When aqueous [Co(P2O7)(H2O)4]²⁻ (octahedral, quartet, ligand bound by 2 phosphoryl O; ligand, in any protonation state: pyrophosphate) is calculated with B3LYP-D4/C-PCM with no outer waters, the highest harmonic wavenumber is 3830 cm-1.
When the reaction Si-O + HBr → Si-Br + H-O of one molecule with one Si-O bond in Si₂N₂O with an amorphous structure (at one 1.6 Å bond picked as typical, with the attacked Si bonded to 3 O and 1 N, and the leaving O to 2 Si at an angle of 145° to the bond) is calculated with r²SCAN+rVV10 (remark: not checked against measurements; a learned potential made the glass; other bonds change too), the energy of the molecule beside the bond before it reacts (relative to the free gas and the empty glass) is 2.86 eV.
We ran r²SCAN-D4//ωB97X-D3(BJ) on gaseous Mo(EtCp)(CO) (name: carbonyl(ethylcyclopentadienyl)molybdenum) and found that its electronic energy of the sextet relative to the doublet is 0.06 eV and its electronic energy of the quartet relative to the doublet is 0.30 eV.
When the initial uptake of MoCl5 after the inhibitor 1,3-dimethylimidazol-2-ylidene (100 Pa; a layer with a one-molecule gap in each cell wherever it stays) on adsorbate-free Mo(110) against non-crystalline Si₃N₄ with 4.3 NH₂ and 4.3 NH per square nanometre (precursor at 10 Pa) is calculated with transition-state theory on optB88-vdW//r²SCAN+rVV10 (no better than guessing on published processes) (remark: r2SCAN+rVV10 missed its lab check on sticking probabilities; first steps on ideal surfaces, not a film's selectivity; one patch of a glass that a learned potential made; the slab has a lower form; this approach missed its lab check on selectivity; uptake on Mo(110) may be too high; uptake on Si3N4 may be too high), the log10 of the uptake rate on Mo(110) over that on Si3N4 (250 °C) is 0.0, the log10 of the uptake rate on Mo(110) over that on Si3N4 (400 °C) is 0.0 and the log10 of the uptake rate on Mo(110) over that on Si3N4 (550 °C) is 0.4.
When the reaction O(surface) + H2S(g) → S(surface) + H2O(g) on HfO₂(1̄11) (monoclinic, initially bare) after O → S substitution at 1.5 nm⁻² (1.31 nm² cell) is calculated with (RPA+rSE)@PBEsol//r²SCAN+rVV10 (remark: not checked against measurements; rSE may overbind here), the mean reaction energy (from zero up to this coverage) is -0.12 eV.
We ran HSE06 on ordinary In–O bond in the vicinity of the interface of amorphous Al₂O₃ on amorphous InGaZnO₄ (2.0 Å into the amorphous InGaZnO4 from interface 1, total charge 0, reaction: among the atoms of In-O + HF, a step that breaks In-O, In-O, In-O, In-O, Zn-O, O-Al and O-H and forms In-O, In-O, In-F, In-O, O-Al, O-Al and O-H) (remark: one path at one site in one model; may include a change elsewhere in the stack; not checked against measurements) and found that its energy of the initial state relative to the neutral site alone and HF in the gas is -0.66 eV and its energy of the final state relative to the neutral site alone and HF in the gas is -1.25 eV.
When gaseous MnF4⁺ (triplet, cation of: manganese tetrafluoride) is calculated with ωB97X-D3(BJ), the Hirshfeld charge on the Mn atom is 0.93 e, the Hirshfeld charge on each F atom is 0.02 e, the Hirshfeld spin population on the Mn atom is 1.71 and the Hirshfeld spin population on each F atom is 0.07.
When near-interfacial oxygen vacancy in the Al₂O₃/Si(001) system (4.3 Å into the amorphous Al2O3 from interface 1, the upper (001) face of Si against Al2O3, at a site bonded to 3 Al) is calculated with HSE06 (remark: one site in one model), the net spin moment (charge state +1) is 1 μB, the shortest distance across the vacancy, Al-Al (charge state +1) is 3.41 Å and the largest Hirshfeld spin of one atom, on Al (charge state +1) is 0.41 μB.
When initially bare amorphous Al2O3, after replacing 0.9 O per nm² by 2 Cl each (1.11 nm² cell) is calculated with r²SCAN+rVV10 (remark: a rebuilt layer, which a real surface needn't reach; from a provisional projection; one patch of a glass that a learned potential made), the mean Cl-Al ICOHP (added Cl bonded to 2 Al) is -4.79 eV and the mean Cl-Al bond order ICOBI (added Cl bonded to 2 Al) is 0.54.
When the reaction (Cp)* → cyclo[CCHCHCHCH]* + H* on Si-terminated tetragonal MoSi2(112) is calculated with harmonic transition-state theory on rev-vdW-DF2 (remark: this method missed its lab check on barriers; the surface itself rearranges), the log10 of the forward rate constant in s⁻¹ (200 °C) is -0.1, the log10 of the forward rate constant in s⁻¹ (300 °C) is 2.4 and the log10 of the forward rate constant in s⁻¹ (400 °C) is 4.2.
When an isolated Ni⁰–Y⁰ atom pair (lowest electronic state found, relative to the separate atoms) is calculated with scalar-relativistic MP2 (remark: not checked against measurements), the interaction energy (0.35 Å apart) is 4792.4 eV, the interaction energy (0.4 Å apart) is 3341.0 eV, the interaction energy (0.45 Å apart) is 2391.1 eV, the interaction energy (0.5 Å apart) is 1742.0 eV, the interaction energy (0.6 Å apart) is 983.1 eV and the interaction energy (0.7 Å apart) is 538.6 eV.
When the gas-phase dissociation WOCl4(SMe2)⁺ (in loosely held pieces) → WCl4(SMe2) + O⁺ is calculated with ωB97M-V//ωB97X-D3(BJ) (remark: not checked against measurements; DFT may falsely share the charge between the ion's pieces), the dissociation energy at 0 K is 10.40 eV.
We ran r²SCAN+rVV10 on the reaction O-H* + O-AlCl2* → (O)2AlCl* + HCl (later ligand exchange; following O-H* + AlCl3 → O-AlCl2* + HCl; the grafted Al is bonded to one O and one OH of the surface) on amorphous SiO₂ with 4.1 OH/nm² (1.45 nm² cell) (remark: one patch of a glass that a learned potential made) and found that its zero-point correction to the activation barrier is -0.09 eV.
We ran r²SCAN molecular dynamics on the recoil ejection of GeCl from the surface of chlorine-terminated Si₀.₅Ge₀.₅ (100) in the 2×1 reconstruction with singly capped dimer atoms (kick along the outward normal to the group GeCl as a whole, which has 1 Ge-Ge and 2 Ge-Si bonds to the surface and whose Ge lies 2.07 Å below the highest atom, 1.22 nm² cell at 0 K, one trajectory after a recoil of 7.664 eV) and found that its gain in potential energy (at 15.04 fs) is 0.87 eV, its gain in potential energy (at 30.61 fs) is 2.45 eV, its gain in potential energy (at 48.22 fs) is 3.70 eV, its gain in potential energy (at 72.8 fs) is 4.44 eV, its gain in potential energy (at 96.65 fs) is 4.81 eV and its gain in potential energy (at 124.47 fs) is 5.22 eV.
We ran rev-vdW-DF2 on the reaction Co(acac)* + H* → Co* + Hacac* on Co/Si-terminated CoSi(100) (Hacac: acetylacetone (enol), acac: acetylacetonate) (remark: this method puts whole depositions too far uphill) and found that its reaction energy (each species adsorbed separately) is 0.77 eV.
When intact adsorbed Ti(NMe2)4 on uncovered (111) face of iridium (coverage 0.98 per nm²) is calculated with r²SCAN on r²SCAN+rVV10 geometries, the work function with the adsorbate is 3.40 eV.